Computed values

Crystal & System & Theory & Remark & Distance of E$_{F}$ below the VB edge (undoped host, equal number of holes, jellium countercharge) [eV] \\
\hline
2H-MoTe2 (P63/mmc) with Sb on 1% of the Te sites (2.6×10²⁰ cm⁻³) & bulk layered crystal, periodic array of neutral dopants, at the undoped r2SCAN+rVV10 lattice, no spin-orbit coupling & TASK on r2SCAN+rVV10 geometries & not checked against measurements; the sampled k-points may miss some valleys & 0.090 \\
SiGe (F-43m) with V on 6.25% of the Ge sites (1.5×10²¹ cm⁻³) & ordered alloy, periodic array of neutral dopants, at the undoped r2SCAN lattice, no spin-orbit coupling & TASK on r2SCAN geometries & not checked against measurements & 0.499 \\